Calculated properties

Ce₃Pt₃Bi₄ (space group I4̄3d), spin polarization neglected by r2SCAN meta-GGA => B0 93 GPa; vs observed: Ce3Pt3Bi4 (I-43d): bulk modulus 95 GPa (approximate, low-temperature limit (T to 0 K), neutron diffraction under pressure)
FeTi2O2(PO4)2 (space group P21/c) by r2SCAN+U => B0 100 GPa
CuCd₂AlSe₂S₂ (space group Cm) by r2SCAN+rVV10 => B0 48 GPa
MgPd6Tl (space group Fm-3m) by r2SCAN meta-GGA => B0 147 GPa
Nd₄Zn₃Ga (space group R3̄m) by r2SCAN meta-GGA => B0 56 GPa
Ruddlesden–Popper Sr₄Ti₃O₁₀ by r2SCAN+rVV10 => B0 167 GPa
LaTlSn₂ (space group P4/mmm) by r2SCAN+rVV10 => B0 59 GPa
joséite-A (Bi₄TeS₂) by r2SCAN+rVV10 => B0 39 GPa
Nd₃PS₃ (space group R3c), spin polarization neglected by r2SCAN meta-GGA => B0 79 GPa
Zr3Al2O (space group P4/mbm) by r2SCAN meta-GGA => B0 123 GPa
Bi₁₀Se₃ (space group R3̄m) by r2SCAN+rVV10 => B0 37 GPa
Sc4Pd3Cu (space group P4/mmm) by r2SCAN meta-GGA => B0 115 GPa
Y5AlTe4 (space group I4/m) by r2SCAN+rVV10 => B0 62 GPa
hexagonal Sb₂Te by r2SCAN+D4 => B0 33 GPa
Ba₃Sr₃Bi₂N₂ (space group P6₃/mmc) by r2SCAN+rVV10 => B0 39 GPa
ordered GaSb₀.₇₅As₀.₂₅ (space group R3m) by r2SCAN+rVV10 => B0 59 GPa
Sc4SbS3 (space group R-3m) by r2SCAN+rVV10 => B0 97 GPa
SrBe₂N₂ (space group I4/mcm) by r2SCAN meta-GGA => B0 113 GPa
Ti2In (space group I4/mmm) by r2SCAN meta-GGA => B0 106 GPa
V3Co20B6 (space group Fm-3m) by r2SCAN meta-GGA => B0 240 GPa
AgAl₃As₂Te₂ (space group C2) by r2SCAN+rVV10 => B0 62 GPa
Rb2Ba(CO3)2 (space group R-3m) by r2SCAN+rVV10 => B0 45 GPa
La₄GaSi₃ (space group Pmm2) by r2SCAN meta-GGA => B0 64 GPa
Mn3SiN (space group I4/mcm) by r2SCAN meta-GGA => B0 105 GPa
Zr₃Cu₄Ge₂ (space group P6̄2m) by r2SCAN meta-GGA => B0 145 GPa
SrMg₂Au (space group Cmcm) by r2SCAN meta-GGA => B0 38 GPa
Ba3GeO5 (space group I4/mcm) by r2SCAN meta-GGA => B0 78 GPa
Sr₃Bi₂V₃O₁₄ (space group P1̄) by r2SCAN meta-GGA => B0 63 GPa
ThCr₂B₆ (space group Immm) by r2SCAN meta-GGA => B0 254 GPa
ScTi₂N₃ (space group P3̄m1) by r2SCAN meta-GGA => B0 267 GPa
Sr₂CuAs₂O₈ (space group C2/m) by r2SCAN+U => B0 119 GPa
InTa₃O₉ (space group P2₁/m) by r2SCAN meta-GGA => B0 127 GPa